Computed values

InAlAsBi (R3m), (11-20) surface, 11.2 Å film; r²SCAN; mean distance to the nearest neighbour 2.566 Å; distance between the film's outermost nuclei 9.604 Å; shortest distance between two atoms 2.411 Å
hexagonal ZrTiN2(11-20) surface (No. 187), 7.6 Å film; PW91 (remark: doubtful: it includes the strain energy of another functional's geometry); surface energy 2.7 J/m²
rock salt ScP, substitutional yttrium on the scandium site, 1 in 16; SevenNet-0 (machine-learned potential); substitution energy -0.1 eV
tetragonal Si3C2Ge (No. 119), substitutional boron on the carbon site, 1 in 10; DFT-LDA (remark: doubtful: it includes the strain energy of another functional's geometry); substitution energy -0.5 eV
orthorhombic W2Co2BP (No. 31); GGA-PBEsol; lattice constant a 3.392 Å; lattice constant b 5.821 Å; lattice constant c 6.648 Å; density 13.34 g/cm³; mean distance to the nearest neighbour 2.225 Å; shortest distance between two atoms 2.124 Å
CoNiAl (P3m1), (11-20) surface, 5.2 Å film; GGA-PBE; net moment 0.5 μB per atom
MgZn3S4 (P3m1), (11-20) surface, 7.7 Å film; RPBE; electron affinity 2.9 eV
β-FeTe, neutral iron-on-tellurium antisite defect, 32-atom cell, Te-rich; rVV10; defect formation energy 2.3 eV
monoclinic SnGe7Se5S3 (No. 6); DFT-LDA; calculated band gap 0.7 eV
tetragonal Cd2SeS (No. 115); PBE+D3; energy of mixing from CdSe and CdS in the F-43m structure 5.485 meV/atom
FeB-type TiSi(001) surface, 5.0 Å film; GGA-PBE; density of states within about 0.2 eV of the Fermi level 1.255 states/eV per atom
trigonal ScInGaN3 (No. 156); GGA-PBE; mean electron mass 0.37 electron masses